Simulation summary

[HSEsol] Al3 O6 Sc1 [P3̄m1, no. 164]: calculated band gap = 5.76 eV
[DFT (PBEsol)] As1 B1 Ga1 Sb1 [R3m, no. 160]: calculated band gap = 0.00 eV
[DFT-LDA] Li1 Nb1 O2 [P6₃/mmc, no. 194], biaxially strained by +1% in the (0001) plane: calculated band gap = 1.58 eV
[revPBE+D3(BJ)] Li1 Sb1 Se1 Te1, free-standing 2D crystal (remark: doubtful: the gap is so narrow that the bands may be crossed or inverted): calculated band gap = 0.03 eV